Computed values

alpha-cristobalite SiO₂ (101) surface, single silanol coverage 4.9 /nm², reaction O-SbI2* + H2O → O-SbI(OH)* + HI (co-reactant's ligand exchange; following O-H* + SbI3 → O-SbI2* + HI; the grafted Sb is bonded to one O of the surface), 1.63 nm² cell / r2SCAN+rVV10 / Bader charge of the reacting Sb atom at the transition state 1.73 e / Bader charge of the reacting I atom at the transition state -0.33 e